{"compound": "ScTiCu4GaAl", "space_group": "P4/mmm", "method": "AM05", "density of states within about 0.4 eV of the Fermi level [states/eV per atom]": 0.324}
{"compound": "Ti2Ag", "space_group": "I4/mmm", "system": "Na substituting for Ag, 11.1% Na", "method": "HSE06", "density of states within about 0.4 eV of the Fermi level [states/eV per atom]": 0.501}
{"compound": "Pd8Al7Ga", "space_group": "Fd-3m, no. 227", "system": "distant pair", "method": "HSEsol", "density of states within about 0.4 eV of the Fermi level [states/eV per atom]": 0.283}
{"compound": "Sr2AuIn7", "space_group": "P4mm, no. 99", "system": "In(Sr) (q = 0) defect (next to 4 Au and 12 In), supercell size: 30 atoms", "method": "r²SCAN", "density of states within about 0.4 eV of the Fermi level [states/eV per atom]": 0.308}